DFT results

## loss of one H atom from adsorbed TiH(NH2)F to the N/Ti-terminated TiN(100) surface, leaving Ti(NH2)F* and H*
RPBE//rev-vdW-DF2 results
remark: this method puts whole depositions too far uphill
reaction energy E_rxn, non-interacting separate adsorbates: 0.78 eV

## conversion of adsorbed Al(CH3)2 and adsorbed ScI3 into adsorbed Al(CH3)2I and adsorbed ScI2 on Al/Sc-terminated Al3Sc(111)
optB88-vdW//rev-vdW-DF2 results
remark: this method puts whole depositions too far uphill
reaction energy E_rxn, non-interacting separate adsorbates: 0.98 eV